Computed values

a-InGaZnO4 cooled at a rate of 270 × 10¹² K/s, O atom (bonded to 3 In and 1 Zn; to 2 In and 2 Zn without the defect; 2.66 Å from the defect) at interstitial H (charge -1; as H on metal; nearest metals Zn at 1.7 Å, In at 1.8 Å, Zn at 2.9 Å, Ga at 3.2 Å and In at 3.4 Å) by HSE06 on r2SCAN geometries (remark: such values missed their lab check; a learned potential made the glass; usually not the lowest form at this charge; includes a lasting rearrangement of the glass) → quadrupole coupling C_Q of ¹⁷O -2.79 MHz